First-principles data

formula, space group, system, theory, long-wave refractive index by DMFT
LiPtCrO₄, P4₁22, "double counting: following, bands: r2scan, kelvin: 600, wavelength: 633", "r2SCAN+DMFT at 600 K with no U on the anions, paramagnetic, at long wavelengths", 2.39